## KAgO$_{2}$ (Pmmm), (001) biaxial strain, ε = -2%
r2SCAN results
atomic volume: 15.2 Å^3/atom

## Ti2Mn2Co2GaAl (P-4m2)
PET-OMat-S (machine-learned potential) results
atomic volume: 12.5 Å^3/atom